Computed values

* SiCl$_4$ on Si-terminated TaSi$_2$(10$\bar{1}$2) with 6.5 preadsorbed CH$_3$ per nm², 1.53 nm² cell: rev-vdW-DF2 (remark: the surface itself rearranges) Bader net charge Q$_{ads}$ -0.01 e, work-function difference between the surface with and without the adsorbate -0.03 eV, harmonic ν$_{max}$ of the adsorbate 596 1/cm
* TaN/o-Hf$_{0.5}$Zr$_{0.5}$O$_2$/TaN stack in short circuit ((001)-oriented Pca2_1 film, Ta-terminated (111) electrodes), 8 cation planes thick, ordered alloy, rock-salt TaN strained to fit the film, abrupt single-domain model, polarization counted from cubic fluorite, with 1 O added for each outermost cation at its top interface, polarized away from the top interface: PBEsol with a finer k-mesh on r²SCAN+rVV10 geometries (remark: the same calculation in HSE06 missed its lab check) electron barrier height for polarization directed away from the interface 0.71 eV, Schottky barrier for electrons Φ$_{Bn}$ (P toward the contact) 1.55 eV, Schottky barrier for holes Φ$_{Bp}$ (P away from the contact) 3.35 eV, Φ$_p$ (P pointing toward the interface) 2.51 eV
* bare TiN(100), surface Ti atom (bonded to 5 N, and to O of the adsorbate; 0.2 Å above the adsorbate-free surface's top heavy atom) beside the adsorbed product of the step H2O → OH* + H* (H2O dissociates at a bond to H), coverage 0.86 per nm²: PBEsol ΔSCF on r²SCAN+rVV10 geometries (remark: its lab check passed, but had no case like this; its calibration, in a metal, may not carry over; the product may have lower forms) Ti 2p3/2 binding energy (referenced to the Fermi level, calibrated to one measured line) 455.49 eV
* β-Si3N4(10-10) with 4.5 NH2 and 4.5 NH per nm², band of the rock of CH3 bonded to Si (mixed with the antisymmetric Si-C stretch of CH3 bonded to Si; motion of the slab's own bonds; the 3rd highest in wavenumber of 3 such; 2 modes per cell) at the reacting site after the step N-H* + SiMe3(NMe2) → N-SiMe3* + HNMe2, 1.3 nm² cell: r²SCAN+rVV10 (remark: such values missed their lab check in r2SCAN+rVV10; the product may have lower forms; less sure, as it couples to atoms that were held) harmonic vibrational frequency of the band's lowest mode 661 1/cm, upper end of the band's harmonic frequency range 677 1/cm
* adsorbate-free Pd (111) facet, surface Pd atom (bonded to 9 Pd, and to O of the adsorbate; level with the adsorbate-free surface's top heavy atom) beside intact adsorbed Mo(CO)6, coverage 0.95 per nm²: RPBE ΔSCF on r²SCAN+rVV10 geometries (remark: its lab check passed, but had no case like this; at best metastable, as a reacted form is lower) Pd 3d5/2 binding energy (referenced to the Fermi level, calibrated to one measured line) 334.92 eV, XPS chemical shift of Pd 3d5/2 from the substrate component -0.16 eV
* hydroxylated (101) surface of α-cristobalite SiO$_2$, 4.9 OH nm⁻², all single silanols, reaction O-AlMeCl* + O3 → O-AlCl(CH2-OOOH)* (oxidant's insertion; following O-H* + AlMe2Cl → O-AlMeCl* + CH4; the grafted Al is bonded to one O and one OH of the surface), 1.63 nm² cell: transition-state theory on HSE06-D3(BJ)//r²SCAN+rVV10 (remark: not checked against measurements; one determinant describes ozone poorly; the saddle may be that of another motion) base-10 logarithm of the per-site rate (s⁻¹, per free site) of barrier crossing from the gas at 1 Torr and 100 °C -2.1, base-10 logarithm of the per-site rate (s⁻¹, per free site) of barrier crossing from the gas at 1 Torr and 200 °C -1.2, base-10 logarithm of the per-site rate (s⁻¹, per free site) of barrier crossing from the gas at 1 Torr and 300 °C -0.6, base-10 logarithm of the per-site rate (s⁻¹, per free site) of barrier crossing from the gas at 1 Torr and 400 °C -0.1, log10[k(100 °C)/s⁻¹], starting from the adsorbed state 5.1, log10[k(200 °C)/s⁻¹], starting from the adsorbed state 6.6
* ZnSe, H$_\text{i}$–Cl$_\text{Se}$ center, charge 0, C2v symmetry, local vibrational mode: the 2nd highest of 4, a bend or wag of H across its bonds to Zn and Zn: RPBE at r²SCAN's lattice harmonic mode frequency ω (64-site supercell, Brillouin zone sampled at one point) 769 1/cm
* low-density a-InGaZnO$_4$ model with ρ = 5.24 g·cm⁻³, O atom (bonded to 2 In and 1 Ga; 2.86 Å from the defect) at an O vacancy with one H 2.8 Å away (charge -1; as H on metal; the missing O was bonded to 2 Ga and 2 Zn; the metals nearest to the vacant site are Ga at 1.5 Å, Ga at 1.6 Å, Zn at 2.5 Å, Zn at 2.8 Å and Ga at 3.6 Å): LAK on r²SCAN geometries (remark: such values missed their lab check; a learned potential made the glass; metals trap two of the electrons, and in HSE06 such forms are almost never as stable as charge +1) ¹⁷O QCC (C_Q) 4.22 MHz
* Co (Fm$\bar{3}$m), Sn solute atom at the (111) surface, unreconstructed, with the B step (close-packed, with a triangular microfacet), on the vicinal (332) surface with terraces 11.3 Å wide, one Sn per 7.3 Å of step, with Sn as an adatom on the terrace, in an hcp hollow: PBEsol (remark: not checked against measurements; on a coarse k-mesh) energy relative to the most stable adatom site on the terrace 0.01 eV
* GaN, W$_\text{Ga}$ defect, charge +1, spin 1, about C3v symmetry, nucleus: N with 4 Ga at 1.93 to 1.96 Å, 4.48 Å from the atom with the most spin, mean of 6 alike: r²SCAN on HSE06 geometries e²Qq/h (¹⁴N) 0.08 MHz, net unpaired spin inside the atomic Voronoi polyhedron 0.003 electrons
* AlN(0001) covered with H, reaction N2H4(g) + H* → N2H3* + H2(g) (exchange with a surface group; the molecule's H atom bonds to the surface group's H atom, and the rest of the molecule stays on the surface) at a surface Al atom, H on three top atoms in four, 1.00 nm² cell: r²SCAN+rVV10 (remark: its k-points omit Γ, so the gap may be too wide; other bonds change too) vacuum-referenced highest occupied level of the reacted slab once any volatile product has desorbed -6.98 eV, E$_{LUMO}$ of the reacted slab vs. vacuum (any gas-phase product removed) -2.73 eV
* the gas-phase dissociation La(NH2)(NMe2)2 → La(NH2)(NMe2) + NMe2: CCSD(T)//ωB97X-D3(BJ) (remark: not checked against measurements) bond dissociation energy (BDE) at 0 K 3.49 eV